Simulation summary

Task: estimate the HSE06 hybrid DFT result for substitutional Te on the Cl site in HfCs₂F₄Cl₂ (space group C2/m, no. 12) (1 in every 8 substituted).
Answer: cell length a 14.16 Å, lattice constant b 6.381 Å, unit-cell edge length c 5.640 Å, mean distance between the dopant and the closest atom 2.984 Å and volumetric strain based on volume per atom 6.137 %